WC-type MoN [P-6m2, No. 187] by DFT (r2SCAN) -> C33 753.0 GPa, C44 125.5 GPa, VRH Poisson's ratio 0.292, aggregate compressional wave velocity V_P 8.209 km s⁻¹, S-wave velocity of the polycrystalline material 4.450 km s⁻¹, Debye temperature from elastic constants 683.6 K
Ba2CaWO6 [I4/m, No. 87] by DFT (r2SCAN) -> C33 237.7 GPa, C44 34.79 GPa, VRH Poisson's ratio 0.309, aggregate compressional wave velocity V_P 5.447 km s⁻¹, S-wave velocity of the polycrystalline material 2.864 km s⁻¹, Debye temperature from elastic constants 387.4 K
CaAlSi [P4/nmm, No. 129] by N12 -> C33 109.2 GPa, C44 45.22 GPa, VRH Poisson's ratio 0.228, aggregate compressional wave velocity V_P 6.637 km s⁻¹, S-wave velocity of the polycrystalline material 3.940 km s⁻¹, Debye temperature from elastic constants 479.3 K
LaAu2AgZn2 [P-3m1, No. 164] by DFT-PBEsol -> C33 112.0 GPa, C44 20.44 GPa, direction-averaged ω_p 5.222 eV, intraband plasma frequency ω_p (E ∥ ab) 5.581 eV, intraband plasma energy for polarisation parallel to the c axis 4.419 eV, mean ρ_0 × λ over crystal directions 12.03 10⁻¹⁶ Ω m²